crystal, space group, case, functional, remark, result
In3GaTeS3, Pm, +1% biaxial strain in the (001) plane, r2SCAN, -, static k value 15.5
Pb3Sn2S2Se3, R3m, -0.5% biaxial strain in the (11-20) plane, HSE06, -, calculated electronic band gap 0.26 eV
Ni2Ga2Sn, P-3m1, -, r2SCAN, -, e-ph resistivity at 300 K (I ∥ ab) 10.05 μΩ-cm; ρph(300 K) along c 14.82 μΩ-cm; e-ph coupling constant 0.247; electron mean free path (EMFP) at 300 K 13.65 nm
barium strontium platinum germanide BaSrPt2Ge6, Amm2, "-1.5% uniaxial strain along [001], other dimensions held", r2SCAN, -, DOS near EF (about ±0.2 eV) 0.317 states/eV per atom
Au2HgGeTe4, I-42m, -, PBEsol, -, DOS near EF (about ±0.2 eV) 0.171 states/eV per atom; isotropic shear modulus μ (Hill approximation) 14.68 GPa; Young's modulus E in the Hill approximation 40.31 GPa; stiffness matrix element C11 66.32 GPa; stiffness matrix element C12 46.81 GPa; stiffness matrix element C13 47.73 GPa
intermetallic AuCuZn, P3m1, -, MACE-MPA-0 (machine-learned potential), -, min. optical phonon freq. at Γ (imag. as negative) 46.03 cm-1
In3P2As, P3m1, -, r2SCAN+rVV10+SOC, -, V/N 26.3 Å³ per atom
HfRh2Zn, I4/mmm, on the lattice of TaRh2Zn, PBEsol, -, min. optical phonon freq. at Γ (imag. as negative) 146.9 cm-1
Al4N2PSb, Pm, "+1.5% uniaxial strain along [001], other dimensions held", PBEsol, -, DOS near EF (about ±0.2 eV) 0.125 states/eV per atom; strain energy Es 1.831 meV per atom; uniaxial stress σ (positive in tension) 2.357 GPa
PtNiTe4, P2/m, -, vdW-DF-cx, -, DOS near EF (about ±0.2 eV) 0.501 states/eV per atom
cesium iron fluoride CsFeF6, R-3m, -, PBEsol, without LO-TO splitting, highest Γ-point phonon frequency 667 cm-1
Sc4PAsBi2, P2/m, -, HSE06, -, V/N 22.9 Å³ per atom